Calculated properties

Calculations on HCO adsorbed on Ru(0001) precovered with 11.8 F per nm² (1.02 nm² cell) with optB88-vdW//rev-vdW-DF2 (remark: the same calculation in rev-vdW-DF2 missed its lab check on clean surfaces; an adsorbed state may be short-lived) yield an E_ads − E_ads(clean surface), positive if weaker of 0.89 eV.
Calculations on the gas-phase ligand exchange MoOF4 + SiCl4 → MoOClF3 + SiCl3F with ωB97X-D3(BJ) yield a ΔS‡ at 298 K and 1 bar, singlet, vs. separated reactants of -168.7 J/(mol K) and a zero-point energy contribution to the TS enthalpy on the singlet path relative to isolated reactants of 2.0 kJ/mol.
With r2SCAN+rVV10, we obtain for acetylacetone (enol) adsorbed on Ge(110), with one H on each top Ge atom (coverage 0.74 × 10¹⁴ cm⁻², molecular state) a minimum non-bonding separation of adsorbate C from surface H of 2.66 angstrom.
Calculations on an O atom (bonded to Ru, and to Si of the surface; one of 2 alike) of intact adsorbed RuO4 on Cl:Si0.5Ge0.5(100)-(2×1) with both atoms of every dimer singly Cl-terminated (surface coverage 0.82 nm⁻²) with r2SCAN ΔSCF on r2SCAN+rVV10 geometries (remark: not checked against measurements; one random arrangement of the alloy; at best metastable, as a reacted form is lower; a bond of the surface opens) yield an initial-state contribution to the oxygen 1s chemical shift from oxygen bonded to ruthenium in RuO4 vapour of -0.93 eV.